| formula | space group | theory | result |
|---|---|---|---|
| PuYSr<sub>2</sub>O<sub>6</sub> | P2<sub>1</sub>/c | r²SCAN+U | first-neighbor distance r(Pu–O) 2.14 Å; first-neighbor distance r(Y–O) 2.26 Å; first-neighbor distance r(Sr–O) 2.50 Å |
| CoHfSi<sub>2</sub> | Immm | r2SCAN | first-neighbor distance r(Co–Si) 2.30 Å; shortest Si–Si distance 2.31 Å; first-neighbor distance r(Hf–Si) 2.63 Å |
| C<sub>18</sub>H<sub>24</sub>MgN<sub>2</sub>O<sub>10</sub> | P-1 | r²SCAN+rVV10 | first-neighbor distance r(H–O) 0.97 Å; first-neighbor distance r(N–H) 1.03 Å; first-neighbor distance r(H–C) 1.08 Å; first-neighbor distance r(C–O) 1.24 Å; shortest C–C distance 1.38 Å; first-neighbor distance r(Mg–O) 2.06 Å |
| Pd14PtZn | P4/mmm | r2SCAN | shortest Pd–Pd distance 2.74 Å; first-neighbor distance r(Pd–Zn) 2.74 Å; first-neighbor distance r(Pd–Pt) 2.75 Å |
| EuO | Fm-3m | r2SCAN | first-neighbor distance r(Eu–O) 2.52 Å |
| TbKS<sub>2</sub> | R-3m | r²SCAN+rVV10 | first-neighbor distance r(Tb–S) 2.77 Å; first-neighbor distance r(K–S) 3.17 Å |
| Nb3Ru | Cmcm | r2SCAN | first-neighbor distance r(Nb–Ru) 2.78 Å; shortest Nb–Nb distance 2.79 Å |
| MgCd(NO<sub>2</sub>)<sub>4</sub>·2H<sub>2</sub>O | C2/c | r2SCAN | first-neighbor distance r(H–O) 0.97 Å; first-neighbor distance r(N–O) 1.24 Å; first-neighbor distance r(Mg–O) 2.01 Å; first-neighbor distance r(Cd–O) 2.38 Å |
| Np<sub>3</sub>LiNa<sub>2</sub>Se<sub>6</sub> | C2/m | r²SCAN+rVV10 | first-neighbor distance r(Np–Se) 2.93 Å; first-neighbor distance r(Li–Se) 2.95 Å; first-neighbor distance r(Na–Se) 2.99 Å |
| Pr<sub>2</sub>H<sub>2</sub>I<sub>3</sub>Br | P3m1 | r²SCAN+rVV10 | first-neighbor distance r(Pr–H) 2.38 Å; first-neighbor distance r(Pr–Br) 3.05 Å; first-neighbor distance r(H–I) 3.21 Å; first-neighbor distance r(Pr–I) 3.23 Å |
| B11 AgTi | P4/nmm | r2SCAN | shortest Ti–Ti distance 2.79 Å; shortest Ag–Ag distance 2.90 Å |
| YZr3 | P63/mmc | r2SCAN | shortest Zr–Zr distance 3.21 Å; first-neighbor distance r(Y–Zr) 3.29 Å |
| AlZn<sub>2</sub>Ti | P4/mmm | r2SCAN | first-neighbor distance r(Ti–Al) 2.74 Å; shortest Zn–Zn distance 2.74 Å |
| BaH<sub>4</sub>I<sub>2</sub>O<sub>10</sub>·2H<sub>2</sub>O | C2/c | r2SCAN | first-neighbor distance r(H–O) 0.97 Å; first-neighbor distance r(I–O) 1.79 Å; first-neighbor distance r(Ba–O) 2.87 Å |
| VW6Mo5 | Immm | r2SCAN | first-neighbor distance r(V–W) 2.71 Å; first-neighbor distance r(W–Mo) 2.71 Å |
| AuPd<sub>2</sub>RhSc<sub>4</sub> | R-3m | r2SCAN | first-neighbor distance r(Sc–Pd) 2.76 Å; first-neighbor distance r(Sc–Rh) 2.78 Å; first-neighbor distance r(Sc–Au) 2.88 Å |
| NiCr<sub>4</sub>Ti<sub>9</sub> | P6<sub>3</sub>/mmc | r2SCAN | first-neighbor distance r(Ti–Ni) 2.40 Å; shortest Cr–Cr distance 2.49 Å; first-neighbor distance r(Ti–Cr) 2.64 Å |
| RuCo<sub>3</sub>La<sub>2</sub>Si<sub>4</sub> | P-4m2 | r2SCAN | first-neighbor distance r(Co–Si) 2.29 Å; first-neighbor distance r(Ru–Si) 2.33 Å; first-neighbor distance r(La–Co) 3.18 Å |
| ULa<sub>3</sub>Cs<sub>4</sub>Se<sub>8</sub> | R-3m | r²SCAN+rVV10 | first-neighbor distance r(U–Se) 2.99 Å; first-neighbor distance r(La–Se) 3.03 Å; first-neighbor distance r(Cs–Se) 3.61 Å |
| U3HfSb5 | P63/mcm | r²SCAN+rVV10 | first-neighbor distance r(Hf–Sb) 2.93 Å; shortest Sb–Sb distance 3.10 Å; first-neighbor distance r(U–Sb) 3.20 Å |
| TcSc<sub>3</sub>Na<sub>4</sub>O<sub>8</sub> | R-3m | r2SCAN | first-neighbor distance r(Sc–O) 2.11 Å; first-neighbor distance r(Tc–O) 2.13 Å; first-neighbor distance r(Na–O) 2.39 Å |
| CoCeOSe<sub>2</sub> | C2/m | r2SCAN | first-neighbor distance r(Co–O) 2.02 Å; first-neighbor distance r(Ce–O) 2.29 Å; first-neighbor distance r(Co–Se) 2.43 Å |
| SnNi<sub>6</sub>Zr | P4/mmm | r2SCAN | shortest Ni–Ni distance 2.61 Å; first-neighbor distance r(Ni–Sn) 2.61 Å; first-neighbor distance r(Zr–Ni) 2.62 Å |
| CdHF<sub>13</sub>As<sub>2</sub> | P2<sub>1</sub>/c | r2SCAN | first-neighbor distance r(H–F) 0.94 Å; first-neighbor distance r(As–F) 1.69 Å; first-neighbor distance r(Cd–F) 2.26 Å |
| MgCaTe<sub>2</sub> | Pmmn | r²SCAN+rVV10 | first-neighbor distance r(Mg–Te) 2.94 Å; first-neighbor distance r(Ca–Te) 3.10 Å |
| CuP | Cmcm | r2SCAN | shortest P–P distance 2.23 Å; first-neighbor distance r(Cu–P) 2.25 Å |
| AlRu<sub>5</sub>Sc<sub>2</sub>Si<sub>2</sub> | P4/mbm | r2SCAN | first-neighbor distance r(Ru–Si) 2.33 Å; first-neighbor distance r(Ru–Al) 2.61 Å; first-neighbor distance r(Sc–Si) 2.72 Å |
| Fe<sub>2</sub>Ba<sub>3</sub>O<sub>7</sub> | I4/mmm | r²SCAN+U | first-neighbor distance r(Fe–O) 1.92 Å; first-neighbor distance r(Ba–O) 2.72 Å |
| NiIr4CuGa2 | P4/mmm | r2SCAN | first-neighbor distance r(Ir–Ga) 2.57 Å; first-neighbor distance r(Ni–Ir) 2.57 Å; first-neighbor distance r(Ir–Cu) 2.59 Å |
| Zn<sub>4</sub>Au<sub>3</sub>Pt<sub>2</sub> | C2/m | r2SCAN | first-neighbor distance r(Au–Zn) 2.64 Å; first-neighbor distance r(Pt–Zn) 2.66 Å |
| SnGa<sub>2</sub>Ba<sub>8</sub> | C2/m | r2SCAN | first-neighbor distance r(Ba–Ga) 3.34 Å; first-neighbor distance r(Ba–Sn) 3.64 Å |
| Rb₂Na₂PuSe₄ | C2/m, No. 12 | r²SCAN+rVV10 | first-neighbor distance r(Na–Se) 2.73 Å; first-neighbor distance r(Pu–Se) 2.86 Å; first-neighbor distance r(Rb–Se) 3.42 Å |